formula & space group & case & functional & remark & result \\
\hline
MgCo6Sn6 & P6/mmm & - & r2SCAN & - & DOS near E$_F$ (about ±0.4 eV) 0.638 states/eV per atom \\
ZrSi & Pm$\bar{3}$m & - & revPBE & - & DOS near E$_F$ (about ±0.4 eV) 1.277 states/eV per atom; energy relative to the Cmmm phase 218.8 meV/atom \\
Co$_5$Ag$_6$Ir & P3m1 & - & PBE & - & DOS near E$_F$ (about ±0.4 eV) 0.873 states/eV per atom; degree of spin polarisation around E$_F$ -52.82 %; maximum site-projected spin moment 1.873 μB \\
HfTi$_7$Si$_8$ & Pm & +1% uniaxial strain along [010] & r2SCAN & - & DOS near E$_F$ (about ±0.4 eV) 0.360 states/eV per atom; E$_{strain}$ 0.873 meV/atom; uniaxial stress (tension positive) 2.098 GPa \\
orthorhombic TiNiSi & Pnma & +2% biaxial strain in the (001) plane, other dimensions held & PBEsol & - & DOS near E$_F$ (about ±0.4 eV) 0.573 states/eV per atom; E$_{strain}$ 13.01 meV/atom; mean in-plane stress σ$_∥$ (positive = tensile) 7.756 GPa \\
VSn3S6Se2 & P2/m & -1.6% biaxial strain in the (001) plane & PBE+D3(BJ) & - & DOS near E$_F$ (about ±0.4 eV) 0.321 states/eV per atom; degree of spin polarisation around E$_F$ 51.58 %; maximum site-projected spin moment 0.882 μB; E$_{strain}$ 4.862 meV/atom; mean in-plane stress σ$_∥$ (positive = tensile) -2.249 GPa \\
Mg$_{14}$SnSb & Amm2 & +2.4% biaxial strain in the (001) plane & LAK & - & DOS near E$_F$ (about ±0.4 eV) 0.363 states/eV per atom \\
Hf3NbO8 & Pmm2 & -1.5% uniaxial strain along [001] & PBE & doubtful & DOS near E$_F$ (about ±0.4 eV) 0.306 states/eV per atom \\